Computed values

Formula; Symmetry; Theory; Result
LiO₄OsRb₃; C2/c; DFT-r2SCAN; average electron effective mass 19.00 m0
Cl₆Cs₂Cu₂Mn; C2/m; r2SCAN+U+rVV10; "closest Cu–Cl contact distance 2.22 angstrom; closest Mn–Cl contact distance 2.53 angstrom; closest Cs–Cu contact distance 3.50 angstrom"